crystal & case & method & remark & nuclear quadrupole coupling constant C_Q of ¹⁷O [MHz] & quadrupolar asymmetry parameter η$_Q$ \\
\hline
amorphous InGaZnO$_4$ (a-InGaZnO$_4$) & O atom (bonded to 1 Ga and 3 Zn; 3.89 Å from the defect) at interstitial H (charge -1; as a hydroxyl; nearest metals Zn at 2.4 Å, Zn at 2.4 Å, Zn at 2.5 Å, In at 2.7 Å and Ga at 2.8 Å) & r2SCAN meta-GGA & such values missed their lab check; a learned potential made the glass; metals trap two of the electrons, and in HSE06 such forms are almost never as stable as charge +1; includes a lasting rearrangement of the glass & -3.12 & 0.69 \\